Simulation summary

According to r²SCAN+rVV10, rubidium barium tin selenide (Rb2BaSnSe4) (space group #121) has a mean atoms-in-molecules (AIM) charge on Rb of 0.78 e, a mean atoms-in-molecules (AIM) charge on Ba of 1.46 e, a mean atoms-in-molecules (AIM) charge on Sn of 1.22 e and a mean atoms-in-molecules (AIM) charge on Se of -1.06 e.
At the DFT (r2SCAN) level, titanium tantalum indium carbide (TiTaInC) (space group #164) shows a mean atoms-in-molecules (AIM) charge on Ti of 1.48 e, a mean atoms-in-molecules (AIM) charge on Ta of 1.24 e, a mean atoms-in-molecules (AIM) charge on In of -0.63 e and a mean atoms-in-molecules (AIM) charge on C of -2.08 e.
At the DFT (r2SCAN) level, ZrOs (space group Pm-3m) shows a mean atoms-in-molecules (AIM) charge on Zr of 1.68 e and a mean atoms-in-molecules (AIM) charge on Os of -1.68 e.
At the DFT (r2SCAN) level, KInAs2O7 (space group P-1) shows a mean atoms-in-molecules (AIM) charge on K of 0.90 e, a mean atoms-in-molecules (AIM) charge on In of 2.09 e, a mean atoms-in-molecules (AIM) charge on As of 2.83 e and a mean atoms-in-molecules (AIM) charge on O of -1.24 e.
According to r²SCAN+rVV10, K2InGa3I6 (space group C2/m) has a mean atoms-in-molecules (AIM) charge on K of 0.82 e, a mean atoms-in-molecules (AIM) charge on In of 0.62 e, a mean atoms-in-molecules (AIM) charge on Ga of 0.57 e and a mean atoms-in-molecules (AIM) charge on I of -0.66 e.
According to DFT (r2SCAN), Ta2Ru6B (space group Fm-3m) has a mean atoms-in-molecules (AIM) charge on Ta of 1.46 e, a mean atoms-in-molecules (AIM) charge on Ru of -0.47 e and a mean atoms-in-molecules (AIM) charge on B of -0.08 e.
According to DFT (r2SCAN), intermetallic SrNiPdGa (space group #160) has a mean atoms-in-molecules (AIM) charge on Sr of 1.37 e, a mean atoms-in-molecules (AIM) charge on Ni of -0.46 e, a mean atoms-in-molecules (AIM) charge on Pd of -0.94 e and a mean atoms-in-molecules (AIM) charge on Ga of 0.03 e.
According to DFT (r2SCAN), intermetallic TaAu3 (space group #59) has a mean atoms-in-molecules (AIM) charge on Ta of 1.68 e and a mean atoms-in-molecules (AIM) charge on Au of -0.56 e.